DFT results

Compound & Symmetry & System & Method & Result & experimental value \\
\hline
strontium magnesium arsenide Sr₃Mg₂As₄ & C2/m, #12 & - & r2SCAN meta-GGA & lattice constant a 16.38 Å; lattice constant b 4.442 Å; lattice constant c 7.099 Å; density 4.238 g/cm³; mean distance to the nearest neighbour 2.787 Å; β of the conventional cell 112.0 ° & - \\
Ru3Pd3Al5Sn & Cmm2 & -0.5% biaxial strain in the (001) plane & r2SCAN meta-GGA & lattice constant a 4.338 Å; lattice constant b 13.02 Å; lattice constant c 6.027 Å; density 8.549 g/cm³; mean distance to the nearest neighbour 2.582 Å; shortest distance from Al to its first shell of neighbours 2.540 Å & - \\
MgRh₄Ga₃ intermetallic & R-3m, #166 & at 8 GPa & GGA-PBEsol & lattice constant a 4.199 Å; lattice constant c 20.54 Å; density 10.25 g/cm³; mean distance to the nearest neighbour 2.533 Å; mean distance from the Rh site to its first shell of neighbours 2.670 Å & - \\
Sc₂TaFe₂ intermetallic & Cmmm, #65 & - & r2SCAN meta-GGA & lattice constant a 3.012 Å; lattice constant b 19.09 Å; lattice constant c 2.990 Å; density 7.393 g/cm³; mean distance to the nearest neighbour 2.630 Å & - \\
ZrIr₂Au intermetallic & P4/mmm, #123 & +2% uniaxial strain along [001] & r2SCAN meta-GGA & lattice constant a 4.067 Å; lattice constant c 3.946 Å; density 17.11 g/cm³; mean distance to the nearest neighbour 2.833 Å; shortest distance from Ir to its first shell of neighbours 2.833 Å; longest distance from Ir to its first shell of neighbours 2.876 Å & - \\
MoNiAg₂Al₆ intermetallic & Amm2, #38 & -2% uniaxial strain along [100] & r2SCAN meta-GGA & lattice constant a 4.391 Å; lattice constant b 4.438 Å; lattice constant c 15.19 Å; density 5.973 g/cm³; mean distance to the nearest neighbour 2.580 Å; shortest distance from Al to its first shell of neighbours 2.455 Å & - \\
CdSe (cadmium selenide) & P4₂/mnm, #136 & - & HSE06 hybrid DFT & lattice constant a 7.478 Å; lattice constant c 4.368 Å; density 5.205 g/cm³; mean distance to the nearest neighbour 2.635 Å; shortest distance from Cd to its first shell of neighbours 2.635 Å; longest distance from Cd to its first shell of neighbours 2.696 Å & CdSe (cadmoselite, wurtzite type, P63mc): density 5.66 g/cm³ (X-ray density) \\
BaAu3Ni2 & P6/mmm & - & r2SCAN meta-GGA & lattice constant a 5.678 Å; lattice constant c 4.100 Å; density 12.27 g/cm³; mean distance to the nearest neighbour 2.734 Å & - \\